First-principles data

Task: estimate the r2SCAN result for the dilute limit of Co doping in Ti<sub>6</sub>C<sub>2</sub>O [P4<sub>2</sub>/mnm] (remark: it replaces C; with a chemical potential of -2.22 eV for the replaced atom).
Answer: enthalpy of dissolution of the solute from its elemental form 1.76 eV

Q: What does r2SCAN give for a dilute N dopant on a P site (N<sub>P</sub>) in HfNi<sub>4</sub>P<sub>2</sub> [P4<sub>2</sub>/mnm] (remark: with a chemical potential of -1.81 eV for the replaced atom)?
A: The enthalpy of dissolution of the solute from its elemental form is 0.78 eV.